DFT results

DFT-r2SCAN predicts that a (0001) film of Ca2Mg4Zn (about 15 Å thick (on the ordered crystal's own axes), with Li for the outermost Mg) has a theoretical energy gap of 0.0 eV.
DFT-r2SCAN predicts that Sc₃Ru₂Al (space group P4/mmm) has a heat of formation of -0.6 eV/atom.